Computed values

NaInSe2 in R-3m | r²SCAN+rVV10 | formation energy per atom: -1.02 eV per atom
orthorhombic NiLaSi$_{2}$ (0 0 1) surface in Cmcm, No. 63, no spin | PBEsol | specific surface energy: 1.49 J/m^2
monoclinic MoHgO$_{4}$ in C2/c, No. 15 | an optimally tuned hybrid (PBE-based, with a spin-orbit correction) | calculated optimally tuned hybrid-functional separation between the lowest direct gap and the fundamental gap: 0.27 eV
rhombohedral AlNdO$_{3}$ | r2SCAN (remark: 4f moments left out) | total magnetic moment per atom: 0.00 μB per atom
Hg2Cd in I4/mmm, compare: elements | RPBE | RPBE band gap: 0.00 eV
Hg3Tl3S in P21/m | r2SCAN | total magnetic moment per atom: 0.00 μB per atom
T2-MgAl2C2 in P-3m1 | r2SCAN | formation energy per atom: -0.18 eV per atom
orthorhombic Hf$_{4}$CN in Imma, No. 74 | r2SCAN | density: 12.91 g cm⁻³ | energy above the lowest-energy combination of other phases: 52 meV atom⁻¹ | cohesive energy E$_{c}$: 7.34 eV per atom | total DOS at the Fermi energy: 0.61 per eV per atom
hexagonal ZnNd$_{2}$Si$_{3}$ in P6/mmm, No. 191 | r2SCAN (remark: 4f moments left out) | total magnetic moment per atom: 0.00 μB per atom
monoclinic InCu$_{2}$S$_{3}$ in Cc, No. 9, temperature: 300, mass of: In, mass: 63.5 | Boltzmann equation in r²SCAN, with In's mass set to 63.5 | average frequency-normalised phonon broadening at 300 K from Boltzmann transport in r2SCAN with a modified mass for one element: 2.12 % | share of κ$_{lat}$ due to interband phonon tunnelling at 300 K (r2SCAN, Boltzmann equation, mass substitution on one element): 1.79 % | r2SCAN BTE 4ph share of heat-carrying phonon scattering at T = 300 K with mass substitution on one element: 17.4 % | Λ$_{50}$ at 300 K (phonon BTE, r2SCAN, mass of one element changed): 208.8 nm
tetragonal WTi$_{3}$C$_{4}$ in I4/mmm, No. 139 | Ziman's formula (on r²SCAN's electron-phonon coupling, with PBEsol's spin-orbit correction) | phonon-limited TCR at 300 K (r2SCAN, including any SOC correction): 0.425 % per K
LiTbO2 in Pnma, (001) surface | r2SCAN | specific surface energy: 1.16 J/m^2
YWB4 in Pbam, element: B | r²SCAN, with a core hole | mean E$_{B}$(B 1s) with the core hole included: 187.38 eV | range of B 1s core-level binding energies across sites: 0.10 eV
ErFe2Ge2 in I4/mmm | r2SCAN | density: 8.59 g cm⁻³ | energy above the lowest-energy combination of other phases: -31 meV atom⁻¹ | total DOS at the Fermi energy: 0.31 per eV per atom
Sc2HgN in Cmcm | r2SCAN | total magnetic moment per atom: 0.00 μB per atom
scheelite WSrO$_{4}$ in I4$_{1}$/a, No. 88, gap: G0W0 | r²SCAN with the gap of G0W0@r²SCAN, with independent particles | largest principal static electronic refractive index n(0): 1.84 | WDD single-effective-oscillator energy E$_{o}$: 11.5 eV
orthorhombic VBa$_{3}$O$_{6}$ in Cmc2$_{1}$, No. 36 | HSE06 | calculated min. direct gap: 1.15 eV | bandgap calculated with spin–orbit coupling (SOC): 1.13 eV
Li2ZnGeO4 in Pc, (10-2) surface | r2SCAN | specific surface energy: 1.14 J/m^2
hexagonal Hf$_{3}$GeC$_{2}$ in P6$_{3}$/mmc, No. 194 | r2SCAN | current spin polarization (I$_{maj}$ − I$_{min}$)/(I$_{maj}$ + I$_{min}$): 0.00 % | minimum directional plasma frequency: 4.45 eV | plasma frequency maximized over polarization directions: 5.15 eV | ρλ product: 15.8 10⁻¹⁶ Ω m² | best-axis ρλ product: 14.9 10⁻¹⁶ Ω m² | (ρλ)_max (worst axis): 18.1 10⁻¹⁶ Ω m²
rhombohedral Ni$_{4}$MgO$_{8}$ in R3m, No. 160 | r²SCAN+U | total magnetic moment per atom: 0.00 μB per atom
cubic Zr$_{3}$AlN$_{4}$ in Pm$\bar{3}$m, No. 221 | r2SCAN | density: 6.42 g cm⁻³ | energy above the lowest-energy combination of other phases: 312 meV atom⁻¹ | cohesive energy E$_{c}$: 6.54 eV per atom | total DOS at the Fermi energy: 0.29 per eV per atom
tetragonal Ti$_{4}$N$_{5}$ in I4/m, No. 87 | linear response in r²SCAN | electron-phonon coupling constant λ: 0.99
barium thorium telluride (Ba3ThTe7) in Imm2, orthorhombic | strained cells' stresses (r²SCAN+rVV10) | AMSET input longitudinal modulus: 56 GPa
trigonal CdSb$_{2}$O$_{6}$ (0001) surface in P$\bar{3}$1m, No. 162 | r²SCAN+rVV10 (remark: may be polar) | specific surface energy: 1.91 J/m^2
ScHf3N4 in Pm-3m | r2SCAN | r.m.s. velocity on the Fermi surface: 10.65 10⁵ m/s | plasma frequency ω$_{p}$ along a: 8.01 eV | plasma energy along the b direction: 8.01 eV | ħω_p,c: 8.01 eV
hexagonal Co$_{3}$GdB$_{2}$ (11$\bar{2}$1) surface in P6/mmm, No. 191 | r2SCAN | specific surface energy: 2.27 J/m^2
orthorhombic AlNb$_{4}$C$_{2}$ in Cmcm, No. 63 | anisotropic Eliashberg theory in r²SCAN | anisotropic Eliashberg T$_{c}$ (r2SCAN, with any spin-orbit correction): 1.2 K
tetragonal GaSb$_{2}$Te in P4/mmm, No. 123 | r²SCAN+rVV10 | formation energy per atom: -0.05 eV per atom
orthorhombic Hg$_{4}$SeS$_{3}$ in Pmn2$_{1}$, No. 31 | HSEsol | calculated band gap: 0.23 eV
inverse spinel SnMg$_{2}$O$_{4}$ in Imma, No. 74 | HSE06 | calculated band gap: 4.53 eV
tetragonal In$_{2}$Ti$_{5}$Sb in I4/mcm, No. 140 | r2SCAN | largest site-resolved magnetic moment: 0.86 μ_B | magnetic polarization J: 0.00 T | Fermi-level spin polarization magnitude: 0.00 %
tetragonal Al$_{2}$InKTe$_{4}$ (1 1 0) surface in I422, No. 97 | r2SCAN | VBM depth below vacuum: 4.29 eV